[DFT-HSE06] NaAgAl2S2Te2 [C2] (remark: doubtful: it includes the strain energy of another functional's geometry): mixing energy relative to AgAlSTe and NaAlSTe in the I212121 structure = 0.202 meV/atom